Calculated properties

crystal	symmetry	theory	remark	result
HfCo₂Bi	No. 225	r2SCAN+rVV10	-	energy of formation 0.03 eV per atom
MnTaTe₂	No. 156	r2SCAN+rVV10	the magnetic order is undecided	largest atomic moment 2.82 μB; magnetisation 0.22 T; size of the spin polarisation at Fermi level 70 %; lead of parallel spins over the best other order 0.0 meV per magnetic atom